Relaxed structures from a DFT study of these cases:
- dicarbonyl(cyclopentadienyl)cobalt adsorbed on a full inhibitor layer of aniline (bound by aniline → C6H6N* + ½ H2; 5.4 per nm²) on bare Cu(111)
- the reaction CoCp(CO)2 → Co(CO)2* + C5H5* (CoCp(CO)2 = dicarbonyl(cyclopentadienyl)cobalt) at a full inhibitor layer of aniline (bound by aniline → C6H6N* + ½ H2; 5.4 per nm²) on bare Cu(111)
- the reaction CoCp(CO)2 → Co(C5H5)(CO)* + CO* (CoCp(CO)2 = dicarbonyl(cyclopentadienyl)cobalt) at a full inhibitor layer of aniline (bound by aniline → C6H6N* + ½ H2; 5.4 per nm²) on bare Cu(111)
- the reaction [C6H6N]* + CoCp(CO)2 → C5H5* + [C6H6N]Co(CO)2 (CoCp(CO)2 = dicarbonyl(cyclopentadienyl)cobalt) at a full inhibitor layer of aniline (bound by aniline → C6H6N* + ½ H2; 5.4 per nm²) on bare Cu(111)
- dicarbonyl(cyclopentadienyl)cobalt adsorbed on a full inhibitor layer of aniline (bound by aniline → C6H6N* + ½ H2; 5.4 per nm²), less one molecule per cell, on bare Cu(111)
- the reaction CoCp(CO)2 → Co(C5H5)(CO)* + CO* (CoCp(CO)2 = dicarbonyl(cyclopentadienyl)cobalt) at a full inhibitor layer of aniline (bound by aniline → C6H6N* + ½ H2; 5.4 per nm²), less one molecule per cell, on bare Cu(111)
- the reaction [C6H6N]* + CoCp(CO)2 → C5H5* + [C6H6N]Co(CO)2 (CoCp(CO)2 = dicarbonyl(cyclopentadienyl)cobalt) at a full inhibitor layer of aniline (bound by aniline → C6H6N* + ½ H2; 5.4 per nm²), less one molecule per cell, on bare Cu(111)
- the reaction CoCp(CO)2 → Co(CO)2* + C5H5* (CoCp(CO)2 = dicarbonyl(cyclopentadienyl)cobalt) at a full inhibitor layer of aniline (bound by aniline → C6H6N* + ½ H2; 5.4 per nm²), less one molecule per cell, on bare Cu(111)

They can include metastable forms and reference structures, such as a clean host or a free molecule. Learned potentials proposed many of the starting structures, and made any amorphous part.

A slab (C55CoCu108H53N8O2), relaxed in r2SCAN+rVV10 with the first 54 atoms held:
227
Lattice="13.0813 0 0 -6.5407 11.3288 0 0 0 30" pbc="T T F"
Cu 2.907 0 6
Cu 7.267 0 6
Cu 11.628 0 6
Cu 0.727 1.259 6
Cu 5.087 1.259 6
Cu 9.448 1.259 6
Cu -1.454 2.518 6
Cu 2.907 2.518 6
Cu 7.267 2.518 6
Cu 0.727 3.776 6
Cu 5.087 3.776 6
Cu 9.448 3.776 6
Cu -1.454 5.035 6
Cu 2.907 5.035 6
Cu 7.267 5.035 6
Cu -3.634 6.294 6
Cu 0.727 6.294 6
Cu 5.087 6.294 6
Cu -1.454 7.553 6
Cu 2.907 7.553 6
Cu 7.267 7.553 6
Cu -3.634 8.811 6
Cu 0.727 8.811 6
Cu 5.087 8.811 6
Cu -5.814 10.07 6
Cu -1.453 10.07 6
Cu 2.907 10.07 6
Cu 1.454 0 8.056
Cu 5.814 0 8.056
Cu 10.174 0 8.056
Cu -0.727 1.259 8.056
Cu 3.634 1.259 8.056
Cu 7.994 1.259 8.056
Cu 1.454 2.518 8.056
Cu 5.814 2.518 8.056
Cu 10.174 2.518 8.056
Cu -0.727 3.776 8.056
Cu 3.634 3.776 8.056
Cu 7.994 3.776 8.056
Cu -2.907 5.035 8.056
Cu 1.454 5.035 8.056
Cu 5.814 5.035 8.056
Cu -0.727 6.294 8.056
Cu 3.634 6.294 8.056
Cu 7.994 6.294 8.056
Cu -2.907 7.553 8.056
Cu 1.454 7.553 8.056
Cu 5.814 7.553 8.056
Cu -5.087 8.811 8.056
Cu -0.727 8.811 8.056
Cu 3.634 8.811 8.056
Cu -2.907 10.07 8.056
Cu 1.454 10.07 8.056
Cu 5.814 10.07 8.056
Cu 8.682 0.004 10.064
Cu 6.528 1.212 10.089
Cu 2.172 1.283 10.142
Cu 10.898 1.257 10.098
Cu 4.346 2.502 10.087
Cu 8.715 2.523 10.085
Cu 6.489 3.75 10.094
Cu 10.894 3.746 10.09
Cu 2.183 3.779 10.112
Cu 0.016 5.044 10.078
Cu 4.326 5.006 10.135
Cu 8.745 4.997 10.131
Cu -2.226 6.278 10.096
Cu 2.191 6.318 10.122
Cu 6.561 6.274 10.088
Cu 0.024 7.546 10.132
Cu 4.369 7.541 10.077
Cu -2.193 8.791 10.07
Cu 2.171 8.801 10.077
Cu -0.04 10.045 10.13
Cu 4.387 10.04 10.063
Cu -4.352 10.056 10.114
Cu -6.518 11.32 10.097
Cu -2.229 11.307 10.126
Cu -0.022 2.475 10.159
Cu 8.72 7.543 10.154
Cu 6.54 8.746 10.167
Cu -1.434 5.038 12.023
Cu -1.443 7.499 12.042
Cu 2.919 10.16 11.974
Cu 11.633 0.008 12.062
Cu 5.085 1.217 12.064
Cu 9.417 1.226 12.083
Cu 7.255 2.447 12.064
Cu 0.715 3.76 12.072
Cu 7.257 4.926 12.052
Cu 5.122 6.25 12.053
Cu 3.024 7.66 12.124
Cu 7.262 10.014 12.075
Cu 2.825 0.079 12.203
Cu -1.452 2.531 12.237
Cu 2.96 2.611 12.176
Cu 5.115 3.742 12.244
Cu 9.43 3.664 12.235
Cu 2.845 5.163 12.185
Cu 9.435 6.213 12.247
Cu 0.702 6.3 12.239
Cu -3.617 8.786 12.17
Cu 0.79 8.801 12.178
Cu 5.152 8.819 12.228
Cu -1.553 10.03 12.15
Cu 0.677 11.309 12.23
Cu 0.692 1.241 12.284
Cu 7.276 7.434 12.298
N 3.962 3.325 13.833
N 1.884 5.995 13.826
N 3.879 8.601 13.76
N -2.619 9.365 13.829
N 0.547 10.064 13.761
N 1.823 0.754 13.886
N 10.77 3.304 13.856
H 7.258 4.249 13.939
N 8.368 6.753 13.898
H -2.333 4.308 14.045
H -1.503 6.866 14.005
H 3.389 9.477 13.958
H -0.359 9.639 13.961
H 3.506 4.199 14.093
H 2.323 6.887 14.051
H 7.14 9.661 14.087
H 5.179 0.909 14.223
H 2.28 1.614 14.184
H -3.055 10.224 14.158
H 0.721 3.588 14.258
H 5.099 6.245 14.343
H -4.305 7.613 14.257
H 11.613 0.781 14.377
H 8.347 0.978 14.533
C 7.589 4.641 14.908
C 4.328 2.722 15.047
C 8.142 5.923 15.007
C -1.682 7.373 14.96
C 4.283 8.131 15.019
C -2.252 8.651 14.986
C -5.627 10.111 15.036
C 1.08 10.346 15.037
C 1.52 0.041 15.055
C 4.939 1.467 15.133
C 10.909 2.686 15.108
C 1.552 5.418 15.058
C 0.97 4.153 15.161
C 4.886 6.885 15.203
C 8.217 0.245 15.328
C 11.385 1.378 15.261
H 7.002 2.835 15.886
H 0.416 8.481 15.863
C 7.422 3.824 16.014
H 3.602 9.909 16.011
H -0.913 5.717 16.071
C -1.348 6.706 16.129
H 6.785 8.416 16.141
C 4.045 8.93 16.146
C 0.868 9.438 16.083
C 4.05 3.394 16.248
H 3.571 4.363 16.21
H 10.262 4.432 16.172
C 1.836 6.112 16.246
H 2.283 7.096 16.194
C -2.474 9.225 16.246
C 7.236 9.396 16.201
C 1.868 0.568 16.31
C 10.645 3.425 16.271
C 8.492 6.36 16.295
H -2.927 10.205 16.299
C 5.261 0.919 16.366
H 2.348 1.536 16.361
C 0.701 3.599 16.4
H -4.164 7.346 16.418
H -0.806 11.279 16.41
C 11.625 0.856 16.522
H 0.26 2.616 16.452
C 5.211 6.449 16.479
C 8.527 0.577 16.638
H 5.678 5.484 16.601
H 5.478 11.182 16.611
H 8.935 1.555 16.846
C 7.779 4.275 17.28
C 8.306 5.555 17.409
C -1.565 7.297 17.369
C 4.366 8.488 17.417
C -2.133 8.564 17.415
C 1.191 9.772 17.387
C -5.498 9.931 17.438
C 4.983 1.596 17.548
C 4.372 2.842 17.476
C 10.887 2.899 17.529
C 1.559 5.554 17.483
C -4.922 11.195 17.481
C 0.992 4.289 17.572
C 4.946 7.238 17.593
C 11.391 1.61 17.668
C 1.744 11.015 17.676
H 7.66 3.621 18.136
H 1.002 9.052 18.177
H -1.302 6.768 18.277
H 4.175 9.135 18.266
H 7.401 9.363 18.344
H 1.901 0.312 18.429
H 4.127 3.393 18.378
H 10.687 3.513 18.401
H 8.593 5.941 18.381
H 1.794 6.122 18.378
H -2.327 9.046 18.367
H 5.241 1.15 18.501
H 0.77 3.839 18.533
H 11.601 1.192 18.645
H 5.228 6.896 18.581
H 1.986 11.292 18.696
H 5.968 4.776 19.29
C 6.112 4.981 20.338
O -3.66 7.865 20.527
H 8.229 4.378 20.685
C 8.384 7.431 20.772
O 5.544 9.308 20.762
C 6.065 8.293 20.915
H 4.179 5.893 20.968
C 7.305 4.774 21.078
Co 6.838 6.777 21.124
C 5.176 5.57 21.227
C 7.082 5.173 22.444
C 5.77 5.663 22.536
H 7.81 5.132 23.239
H 5.297 6.071 23.415

A slab (C55CoCu108H53N8O2), relaxed in r2SCAN+rVV10 with the first 54 atoms held:
227
Lattice="13.0813 0 0 -6.5407 11.3288 0 0 0 30" pbc="T T F"
Cu 2.907 0 6
Cu 7.267 0 6
Cu 11.628 0 6
Cu 0.727 1.259 6
Cu 5.087 1.259 6
Cu 9.448 1.259 6
Cu -1.454 2.518 6
Cu 2.907 2.518 6
Cu 7.267 2.518 6
Cu 0.727 3.776 6
Cu 5.087 3.776 6
Cu 9.448 3.776 6
Cu -1.454 5.035 6
Cu 2.907 5.035 6
Cu 7.267 5.035 6
Cu -3.634 6.294 6
Cu 0.727 6.294 6
Cu 5.087 6.294 6
Cu -1.454 7.553 6
Cu 2.907 7.553 6
Cu 7.267 7.553 6
Cu -3.634 8.811 6
Cu 0.727 8.811 6
Cu 5.087 8.811 6
Cu -5.814 10.07 6
Cu -1.453 10.07 6
Cu 2.907 10.07 6
Cu 1.454 0 8.056
Cu 5.814 0 8.056
Cu 10.174 0 8.056
Cu -0.727 1.259 8.056
Cu 3.634 1.259 8.056
Cu 7.994 1.259 8.056
Cu 1.454 2.518 8.056
Cu 5.814 2.518 8.056
Cu 10.174 2.518 8.056
Cu -0.727 3.776 8.056
Cu 3.634 3.776 8.056
Cu 7.994 3.776 8.056
Cu -2.907 5.035 8.056
Cu 1.454 5.035 8.056
Cu 5.814 5.035 8.056
Cu -0.727 6.294 8.056
Cu 3.634 6.294 8.056
Cu 7.994 6.294 8.056
Cu -2.907 7.553 8.056
Cu 1.454 7.553 8.056
Cu 5.814 7.553 8.056
Cu -5.087 8.811 8.056
Cu -0.727 8.811 8.056
Cu 3.634 8.811 8.056
Cu -2.907 10.07 8.056
Cu 1.454 10.07 8.056
Cu 5.814 10.07 8.056
Cu 8.682 0.004 10.064
Cu 6.529 1.212 10.089
Cu 2.172 1.283 10.142
Cu 10.898 1.257 10.098
Cu 4.346 2.503 10.087
Cu 8.716 2.524 10.086
Cu 6.489 3.75 10.094
Cu 10.894 3.747 10.09
Cu 2.183 3.78 10.111
Cu 0.016 5.046 10.077
Cu 4.326 5.007 10.135
Cu 8.745 4.997 10.132
Cu -2.226 6.279 10.095
Cu 2.192 6.318 10.123
Cu 6.56 6.274 10.087
Cu 0.025 7.547 10.133
Cu 4.368 7.541 10.079
Cu -2.193 8.792 10.07
Cu 2.171 8.8 10.08
Cu -0.04 10.045 10.131
Cu 4.386 10.04 10.064
Cu -4.353 10.056 10.114
Cu -6.519 11.321 10.097
Cu -2.229 11.307 10.126
Cu -0.022 2.475 10.157
Cu 8.72 7.544 10.153
Cu 6.538 8.747 10.167
Cu -1.433 5.042 12.022
Cu -1.444 7.502 12.041
Cu 2.919 10.16 11.976
Cu 11.632 0.009 12.063
Cu 5.084 1.218 12.062
Cu 9.416 1.226 12.082
Cu 7.255 2.448 12.065
Cu 0.715 3.763 12.07
Cu 7.256 4.928 12.051
Cu 5.121 6.251 12.053
Cu 3.026 7.663 12.131
Cu 7.261 10.016 12.074
Cu 2.824 0.078 12.202
Cu -1.452 2.533 12.233
Cu 2.959 2.612 12.175
Cu 5.113 3.743 12.245
Cu 9.429 3.665 12.244
Cu 2.846 5.165 12.185
Cu 9.434 6.216 12.245
Cu 0.704 6.304 12.241
Cu -3.617 8.789 12.171
Cu 0.79 8.803 12.183
Cu 5.152 8.821 12.234
Cu -1.554 10.032 12.151
Cu 0.677 11.31 12.232
Cu 0.691 1.243 12.282
Cu 7.273 7.438 12.294
N 3.958 3.328 13.834
N 10.765 3.322 13.845
N 1.888 5.994 13.826
N 3.892 8.603 13.774
N -2.624 9.37 13.833
N 0.542 10.067 13.764
N 1.821 0.751 13.883
H 7.233 4.265 13.939
N 8.361 6.762 13.89
H -2.316 4.327 14.038
H -1.503 6.875 14.004
H 3.402 9.481 13.967
H -0.367 9.646 13.963
H 3.503 4.202 14.093
H 2.329 6.884 14.053
H 7.14 9.655 14.103
H 5.171 0.91 14.22
H 2.278 1.612 14.178
H -4.308 7.621 14.249
H -3.06 10.23 14.161
H 0.72 3.586 14.257
H 11.605 0.796 14.364
H 5.121 6.254 14.372
H 8.331 0.987 14.536
C 7.572 4.656 14.906
C 4.323 2.724 15.047
C 8.131 5.935 15.001
C -1.685 7.378 14.96
C 4.286 8.135 15.038
C -2.259 8.654 14.99
C -5.632 10.116 15.048
C 1.071 10.353 15.041
C 1.515 0.047 15.056
C 4.93 1.468 15.13
C 10.897 2.7 15.097
C 1.549 5.419 15.057
C 11.372 1.392 15.248
C 0.964 4.155 15.159
C 4.892 6.891 15.23
C 8.201 0.255 15.332
H 6.987 2.852 15.889
H 0.411 8.486 15.868
C 7.409 3.841 16.014
H 3.59 9.911 16.025
H -0.917 5.718 16.065
C -1.353 6.706 16.127
C 0.858 9.446 16.088
C 4.051 3.397 16.249
H 3.577 4.368 16.212
H 10.247 4.445 16.16
C 1.827 6.115 16.245
H 2.276 7.098 16.192
H 6.774 8.435 16.172
C 4.033 8.933 16.163
C 7.226 9.415 16.221
C 1.859 0.588 16.306
H 2.337 1.557 16.348
C 10.629 3.437 16.26
C 8.487 6.374 16.286
C -2.486 9.223 16.252
H -2.943 10.2 16.309
C 5.246 0.914 16.362
C 0.684 3.606 16.399
H -4.164 7.359 16.404
H -0.827 11.271 16.405
C 11.607 0.867 16.51
H 0.239 2.625 16.451
C 5.194 6.452 16.51
C 8.507 0.59 16.643
H 5.658 5.486 16.638
H 5.459 11.194 16.598
H 8.91 1.57 16.851
C 7.775 4.291 17.277
C 8.305 5.57 17.401
C -1.571 7.291 17.369
C 4.328 8.486 17.438
C -2.142 8.557 17.418
C 1.177 9.783 17.393
C 4.969 1.59 17.544
C 4.371 2.843 17.476
C 10.864 2.908 17.519
C 1.541 5.561 17.483
C -5.513 9.965 17.453
C -4.935 11.228 17.483
C 0.968 4.299 17.571
C 4.903 7.235 17.623
C 11.367 1.619 17.656
C 1.724 11.029 17.682
H 7.668 3.646 18.141
H 0.989 9.064 18.183
H -1.31 6.757 18.275
H 4.11 9.129 18.284
H 1.881 0.359 18.427
H 4.137 3.401 18.378
H 10.655 3.519 18.39
H 8.612 5.946 18.372
H 1.771 6.13 18.377
H -2.334 9.039 18.371
H 7.381 9.41 18.365
H 5.217 1.129 18.493
H 0.734 3.856 18.532
H 11.565 1.199 18.635
H 5.13 6.875 18.62
H 1.968 11.308 18.701
H 6.436 5.277 19.56
H 5.997 2.688 20.081
C 6.555 4.791 20.515
O -2.435 5.464 20.578
O 9.73 1.422 20.731
C 6.328 3.431 20.789
C 9.714 4.831 20.816
C 9.169 2.412 20.901
Co 8.328 3.885 21.165
C 7.053 5.393 21.719
H 7.351 6.424 21.824
C 6.661 3.192 22.172
H 6.608 2.237 22.669
C 7.075 4.412 22.754
H 7.388 4.564 23.773

A slab (C49CoCu108H47N7O2), relaxed in r2SCAN+rVV10 with the first 54 atoms held:
214
Lattice="13.0813 0 0 -6.5407 11.3288 0 0 0 30" pbc="T T F"
Cu 2.907 0 6
Cu 7.267 0 6
Cu 11.628 0 6
Cu 0.727 1.259 6
Cu 5.087 1.259 6
Cu 9.448 1.259 6
Cu -1.454 2.518 6
Cu 2.907 2.518 6
Cu 7.267 2.518 6
Cu 0.727 3.776 6
Cu 5.087 3.776 6
Cu 9.448 3.776 6
Cu -1.454 5.035 6
Cu 2.907 5.035 6
Cu 7.267 5.035 6
Cu -3.634 6.294 6
Cu 0.727 6.294 6
Cu 5.087 6.294 6
Cu -1.454 7.553 6
Cu 2.907 7.553 6
Cu 7.267 7.553 6
Cu -3.634 8.811 6
Cu 0.727 8.811 6
Cu 5.087 8.811 6
Cu -5.814 10.07 6
Cu -1.453 10.07 6
Cu 2.907 10.07 6
Cu 1.454 0 8.056
Cu 5.814 0 8.056
Cu 10.174 0 8.056
Cu -0.727 1.259 8.056
Cu 3.634 1.259 8.056
Cu 7.994 1.259 8.056
Cu 1.454 2.518 8.056
Cu 5.814 2.518 8.056
Cu 10.174 2.518 8.056
Cu -0.727 3.776 8.056
Cu 3.634 3.776 8.056
Cu 7.994 3.776 8.056
Cu -2.907 5.035 8.056
Cu 1.454 5.035 8.056
Cu 5.814 5.035 8.056
Cu -0.727 6.294 8.056
Cu 3.634 6.294 8.056
Cu 7.994 6.294 8.056
Cu -2.907 7.553 8.056
Cu 1.454 7.553 8.056
Cu 5.814 7.553 8.056
Cu -5.087 8.811 8.056
Cu -0.727 8.811 8.056
Cu 3.634 8.811 8.056
Cu -2.907 10.07 8.056
Cu 1.454 10.07 8.056
Cu 5.814 10.07 8.056
Cu 6.539 1.204 10.099
Cu 10.895 1.226 10.068
Cu 2.173 1.277 10.112
Cu -0.004 2.482 10.1
Cu 4.352 2.496 10.084
Cu 8.713 2.513 10.062
Cu 2.171 3.775 10.102
Cu 6.491 3.751 10.095
Cu 10.904 3.76 10.067
Cu 4.316 5 10.131
Cu 8.731 5.037 10.09
Cu 0.008 5.058 10.085
Cu -2.212 6.292 10.108
Cu 2.186 6.312 10.134
Cu 6.551 6.282 10.089
Cu 4.355 7.536 10.092
Cu -2.183 8.798 10.079
Cu 2.173 8.794 10.11
Cu 4.387 10.024 10.091
Cu -4.364 10.055 10.115
Cu -6.522 11.313 10.103
Cu -2.224 11.304 10.125
Cu 2.152 11.319 10.072
Cu -4.359 7.561 10.158
Cu 0.029 7.556 10.161
Cu 6.527 8.742 10.179
Cu -0.024 10.048 10.151
Cu 7.259 4.94 12.042
Cu 5.106 6.226 12.045
Cu 2.944 10.134 12.012
Cu 5.105 1.212 12.069
Cu 9.455 1.269 12.079
Cu 7.285 2.469 12.057
Cu 11.596 2.486 12.097
Cu 2.949 2.582 12.142
Cu 0.669 3.741 12.056
Cu 9.466 3.735 12.089
Cu -1.48 5.005 12.066
Cu -1.429 7.513 12.079
Cu 7.227 9.996 12.096
Cu 5.085 11.318 12.091
Cu 2.798 0.092 12.159
Cu 0.668 1.274 12.234
Cu 5.113 3.734 12.238
Cu 2.791 5.098 12.179
Cu -3.603 6.267 12.239
Cu 2.988 7.601 12.178
Cu -3.589 8.825 12.173
Cu -1.495 10.048 12.161
Cu 7.273 0.001 12.253
Cu 0.692 6.318 12.25
Cu 7.298 7.415 12.295
Cu 0.793 8.832 12.257
Cu 5.131 8.76 12.296
N 1.812 0.771 13.824
N 3.97 3.269 13.799
H 8.202 4.126 13.815
N -2.615 9.625 13.791
H -0.533 4.145 13.95
N 1.638 5.771 13.898
N 8.488 6.811 13.906
N 3.977 8.209 13.861
N 0.761 10.167 13.867
H 5.332 5.831 14.038
H -5.325 9.493 13.981
H -3.061 10.517 14.01
H 9.515 0.38 14.138
H 3.376 4.047 14.093
H 2.221 1.626 14.193
H 2.271 6.49 14.241
H 3.528 9.063 14.19
H -0.166 9.884 14.181
H 6.233 1.835 14.257
H -1.539 7.178 14.296
H -4.29 7.71 14.275
C 8.363 4.537 14.821
C -5.671 10.083 14.835
C 1.17 0.117 14.887
C -0.086 4.347 14.928
C 4.363 2.621 14.988
C 1.03 5.19 15.019
C 8.476 5.921 14.99
C 5.007 6.267 14.989
C 4.329 7.49 15.015
C -2.272 9.076 15.034
C 1.508 10.398 15.032
C 5.56 1.912 15.113
C 2.628 11.241 15.062
C -1.714 7.801 15.177
H 8.388 2.586 15.685
H 6.61 8.367 15.827
H -1.567 3.181 15.931
C 8.453 3.649 15.879
C 6.804 9.43 15.897
C 0.836 0.812 16.058
H 1.041 1.87 16.12
C 3.561 2.758 16.13
H 2.643 3.327 16.055
C -0.684 3.799 16.053
H 5.862 4.65 16.099
H -2.926 10.828 16.111
H 10.674 0.876 16.235
C 5.325 5.588 16.156
C -2.507 9.831 16.199
C 9.809 0.223 16.256
C 5.953 1.405 16.344
C 1.522 5.459 16.308
C 8.639 6.385 16.306
C 4.003 8.015 16.274
H 3.518 8.977 16.327
H 0.246 9.16 16.255
C 1.087 9.84 16.252
H 6.907 0.906 16.431
H 2.38 6.11 16.419
C -1.424 7.292 16.432
H -1.033 6.29 16.518
H 8.734 7.452 16.484
C 0.237 0.16 17.123
C 6.483 10.13 17.052
C 8.632 4.124 17.173
C -0.172 4.059 17.321
C 3.947 2.236 17.353
C 0.938 4.894 17.432
C 8.715 5.499 17.37
C 4.973 6.113 17.396
C 4.319 7.34 17.442
C -2.192 9.325 17.449
C 1.707 10.178 17.444
C 5.156 1.562 17.472
C 2.799 11.045 17.463
C -1.651 8.048 17.577
H 6.013 9.626 17.885
H -0.01 0.725 18.015
H 8.702 3.435 18.006
H 3.302 2.368 18.214
H -0.641 3.636 18.201
H 5.215 5.567 18.301
H -2.369 9.946 18.321
H 5.481 1.168 18.428
H 1.356 5.119 18.407
H 8.857 5.889 18.372
H 4.041 7.785 18.394
H 1.332 9.75 18.368
H 3.288 11.303 18.395
H -1.407 7.64 18.552
H 6.631 7.464 19.064
H -3.867 8.154 19.168
C 7.181 7.74 19.951
C -4.542 8.094 20.007
O 2.431 0.672 20.109
C -4.75 11.073 20.347
O 4.937 11.16 20.547
C 5.921 10.564 20.622
Co 7.388 9.687 20.7
C 6.652 7.863 21.28
C -4.218 8.409 21.378
H 5.625 7.688 21.563
H -3.251 8.733 21.732
C 7.705 8.233 22.168
H 7.622 8.389 23.231

A slab (C49CoCu108H47N7O2), relaxed in r2SCAN+rVV10 with the first 54 atoms held:
214
Lattice="13.0813 0 0 -6.5407 11.3288 0 0 0 30" pbc="T T F"
Cu 2.907 0 6
Cu 7.267 0 6
Cu 11.628 0 6
Cu 0.727 1.259 6
Cu 5.087 1.259 6
Cu 9.448 1.259 6
Cu -1.454 2.518 6
Cu 2.907 2.518 6
Cu 7.267 2.518 6
Cu 0.727 3.776 6
Cu 5.087 3.776 6
Cu 9.448 3.776 6
Cu -1.454 5.035 6
Cu 2.907 5.035 6
Cu 7.267 5.035 6
Cu -3.634 6.294 6
Cu 0.727 6.294 6
Cu 5.087 6.294 6
Cu -1.454 7.553 6
Cu 2.907 7.553 6
Cu 7.267 7.553 6
Cu -3.634 8.811 6
Cu 0.727 8.811 6
Cu 5.087 8.811 6
Cu -5.814 10.07 6
Cu -1.453 10.07 6
Cu 2.907 10.07 6
Cu 1.454 0 8.056
Cu 5.814 0 8.056
Cu 10.174 0 8.056
Cu -0.727 1.259 8.056
Cu 3.634 1.259 8.056
Cu 7.994 1.259 8.056
Cu 1.454 2.518 8.056
Cu 5.814 2.518 8.056
Cu 10.174 2.518 8.056
Cu -0.727 3.776 8.056
Cu 3.634 3.776 8.056
Cu 7.994 3.776 8.056
Cu -2.907 5.035 8.056
Cu 1.454 5.035 8.056
Cu 5.814 5.035 8.056
Cu -0.727 6.294 8.056
Cu 3.634 6.294 8.056
Cu 7.994 6.294 8.056
Cu -2.907 7.553 8.056
Cu 1.454 7.553 8.056
Cu 5.814 7.553 8.056
Cu -5.087 8.811 8.056
Cu -0.727 8.811 8.056
Cu 3.634 8.811 8.056
Cu -2.907 10.07 8.056
Cu 1.454 10.07 8.056
Cu 5.814 10.07 8.056
Cu 6.539 1.204 10.098
Cu 10.895 1.225 10.07
Cu 2.173 1.277 10.111
Cu -0.005 2.483 10.1
Cu 4.351 2.496 10.085
Cu 8.713 2.512 10.063
Cu 2.171 3.775 10.103
Cu 6.49 3.751 10.096
Cu 10.903 3.759 10.069
Cu 4.315 5 10.132
Cu 8.73 5.036 10.09
Cu 0.007 5.057 10.085
Cu -2.213 6.291 10.107
Cu 2.185 6.312 10.134
Cu 6.55 6.281 10.089
Cu 4.355 7.536 10.092
Cu -2.184 8.797 10.079
Cu 2.173 8.794 10.11
Cu 4.387 10.024 10.092
Cu -4.364 10.055 10.114
Cu -6.522 11.314 10.104
Cu -2.223 11.304 10.123
Cu 2.152 11.319 10.073
Cu -4.36 7.56 10.157
Cu 0.029 7.556 10.161
Cu 6.526 8.742 10.179
Cu -0.024 10.047 10.15
Cu 7.257 4.94 12.043
Cu 5.105 6.226 12.048
Cu 2.944 10.135 12.013
Cu 5.106 1.212 12.067
Cu 9.454 1.268 12.082
Cu 7.284 2.468 12.058
Cu 11.596 2.486 12.099
Cu 2.951 2.585 12.143
Cu 0.668 3.741 12.057
Cu 9.464 3.734 12.092
Cu -1.481 5.004 12.067
Cu -1.431 7.511 12.079
Cu 7.227 9.996 12.098
Cu 5.086 11.319 12.093
Cu 2.801 0.09 12.155
Cu 0.673 1.276 12.232
Cu 5.111 3.735 12.243
Cu 2.79 5.097 12.18
Cu -3.606 6.264 12.235
Cu 2.985 7.598 12.175
Cu -3.591 8.825 12.173
Cu -1.497 10.047 12.16
Cu 7.271 -0.001 12.254
Cu 0.69 6.316 12.251
Cu 7.294 7.417 12.293
Cu 0.792 8.83 12.255
Cu 5.128 8.762 12.298
N 1.834 0.779 13.818
N 3.97 3.275 13.81
H 8.168 4.123 13.831
N -2.616 9.626 13.791
N 1.633 5.77 13.901
N 8.483 6.812 13.898
N 3.964 8.209 13.857
N 0.746 10.159 13.865
H -0.556 4.167 13.96
H -5.3 9.504 14.013
H -3.062 10.518 14.01
H 3.372 4.05 14.102
H 5.328 5.836 14.052
H 9.476 0.401 14.152
H 2.244 1.635 14.183
H 2.269 6.486 14.242
H 3.509 9.062 14.182
H -0.182 9.872 14.174
H 6.232 1.839 14.259
H -1.516 7.188 14.293
H -4.288 7.71 14.263
C 8.351 4.543 14.829
C -5.678 10.112 14.84
C 1.165 0.146 14.875
C -0.103 4.364 14.937
C 4.367 2.63 14.998
C 1.023 5.193 15.023
C 8.477 5.927 14.985
C 5.006 6.281 14.999
C 4.318 7.498 15.016
C -2.28 9.073 15.035
C 1.484 10.396 15.035
C 5.564 1.917 15.118
C 2.591 11.254 15.073
C -1.712 7.802 15.176
H 8.382 2.6 15.712
H 6.554 8.423 15.835
H -1.597 3.219 15.946
C 8.459 3.665 15.894
C 6.749 9.486 15.891
C 0.795 0.867 16.019
H 1.007 1.925 16.066
C 3.571 2.766 16.145
H 2.655 3.339 16.077
C -0.705 3.825 16.065
H 5.888 4.69 16.126
H -2.953 10.815 16.115
C 5.341 5.623 16.175
H 0.232 9.138 16.248
C -2.532 9.818 16.203
C 9.758 0.245 16.271
H 10.609 0.916 16.258
C 5.961 1.406 16.346
C 1.523 5.457 16.311
C 8.664 6.401 16.294
C 3.985 8.031 16.269
H 3.484 8.985 16.312
C 1.064 9.829 16.251
H 6.914 0.905 16.428
H 2.39 6.097 16.419
C -1.433 7.287 16.432
H -1.033 6.289 16.515
H -4.31 7.469 16.458
C 6.369 10.218 17.009
C 0.138 0.245 17.067
C 8.67 4.149 17.179
C -0.187 4.082 17.331
C 3.964 2.243 17.366
C 0.934 4.903 17.438
C 8.766 5.525 17.364
C 4.996 6.164 17.41
C 4.319 7.379 17.445
C 1.673 10.171 17.448
C 5.17 1.563 17.478
C -2.234 9.302 17.454
C 2.75 11.055 17.475
C -1.687 8.029 17.58
H 5.84 9.738 17.822
H -0.153 0.833 17.932
H 8.763 3.465 18.015
H 3.324 2.386 18.23
H -0.662 3.67 18.213
H 5.26 5.644 18.323
H -2.425 9.908 18.332
H 5.502 1.165 18.43
H 1.354 5.13 18.412
H 8.943 5.929 18.354
H 4.052 7.833 18.394
H 7.28 7.811 18.415
H 1.302 9.731 18.368
H 3.229 11.322 18.409
H -1.464 7.615 18.557
H -4.85 10.173 19.267
C 7.52 8.074 19.433
C -5.059 9.317 19.892
O 11.573 0.23 20.377
C 5.499 10.519 20.55
H 6.912 6.264 20.582
C 7.323 7.262 20.58
Co 6.198 8.973 20.777
C 4.704 8.266 21.236
C -4.883 9.25 21.321
O 3.695 7.79 21.522
C 7.768 7.982 21.746
H -4.519 10.047 21.949
H 7.739 7.62 22.761
